DFT results

With r2SCAN+rVV10, we obtain for HfSc2NaO2N2 in R-3m a formation energy of -2.66 eV per atom.

Calculations on Ba5La3Zn3TaO15 in P63mc with r2SCAN yield a formation energy of -2.93 eV per atom.